DFT results

At the HSE06 level, antifluorite Mg2Ge (Fm-3m) shows a calculated Eg^dir of 1.79 eV and a calculated electronic band gap Eg with SOC included of 0.44 eV. As measured, it has a smallest direct gap of 1.64 eV (antifluorite, E0 transition at k = 0, tentative assignment, electroreflectance) and a band gap of 0.54 eV (antifluorite, 298 K). At the r2SCAN, averaged at 300 K, over all directions level, YSb15O24 (Pm) shows an avg. mh* of 5.67 m_e. At the HSE06 level, CaPbBi4Nb4O18 (Cm) shows a calculated Eg of 3.50 eV. According to r2SCAN, CuMg2InSe4 (Pmn2_1, orthorhombic) has a total magnetic moment per atom of 0.00 μB per atom. At the r2SCAN level, BaCrReO6 (P312) shows a rigidity modulus of 38 GPa and a modulus of elasticity of 102 GPa. According to r2SCAN+rVV10, ZrTaN (P4/nmm) (no spin) has an atomic volume of 14.4 A^3/atom. According to r2SCAN, delta-TaON has a rigidity modulus of 73 GPa and a modulus of elasticity of 198 GPa. According to PBE0, Ca7Mg4NiO12 (P3m1, trigonal) has a formation enthalpy of -2.73 eV atom⁻¹.